First-principles data

β-Si3N4(0001) with 6.0 NH2 and 6.0 NH per nm², band of the symmetric N-H stretch of weakly hydrogen-bonded NH2 bonded to Si (2 modes per cell) at the reacting site after the step N-H* + HfI4 → N-HfI3* + HI, 1.5 nm² cell by r2SCAN+rVV10 (remark: such values missed their lab check in r2SCAN+rVV10; the product may have lower forms) => min. harmonic freq. in the band 3456 cm⁻¹, upper end of the band's harmonic frequency range 3475 cm⁻¹
amorphous Al2O3 with 7.2 OH per nm², band of the bend of OH bonded to two Al (the highest in wavenumber of 3 such; 2 modes per cell) at the reacting site before the step O-H* + HfCl4 → O-HfCl3* + HCl, 1.1 nm² cell by r2SCAN+rVV10 (remark: such values missed their lab check in r2SCAN+rVV10; one small patch, and a learned potential made the glass; other bonds also changed, which the equation doesn't show) => min. harmonic freq. in the band 1069 cm⁻¹, upper end of the band's harmonic frequency range 1098 cm⁻¹, harmonic frequency (E ⊥ surface) 1097 cm⁻¹, ω_harm (E ∥ surface) 1088 cm⁻¹